DFT results

Crystal  Space group  Functional  Remark  Electron v<sub>d</sub> (100 kV/cm) [10⁷ cm/s]
ordered Ga<sub>0.875</sub>Al<sub>0.125</sub>P  F-43m, cubic  ensemble Monte Carlo (on r²SCAN's valleys corrected by HSE06)  with couplings borrowed from higher states  0.96
ZnGeAsP  I2<sub>1</sub>2<sub>1</sub>2<sub>1</sub>, orthorhombic  ensemble Monte Carlo (on r²SCAN's valleys corrected by HSE06)  -  0.70
Ga<sub>2</sub>TeS<sub>2</sub>  I4<sub>1</sub>md, tetragonal  ensemble Monte Carlo (on r²SCAN's valleys corrected by HSE06)  -  0.44
zinc-blende gallium phosphide  F-43m, cubic  ensemble Monte Carlo (on r²SCAN's valleys corrected by HSE06)  -  0.97
chalcopyrite CuBSe<sub>2</sub>  -  ensemble Monte Carlo (on r²SCAN's valleys corrected by HSE06)  -  0.93
cubic BAs  F-43m  ensemble Monte Carlo (on r²SCAN's valleys corrected by HSE06)  with couplings borrowed from higher states  1.02
InAl<sub>2</sub>P<sub>3</sub>  Cc, monoclinic  ensemble Monte Carlo (on r²SCAN's valleys corrected by HSE06)  -  1.27
ScAsTe  Pnma, orthorhombic  ensemble Monte Carlo (on r²SCAN's valleys corrected by HSE06)  with couplings borrowed from higher states  0.41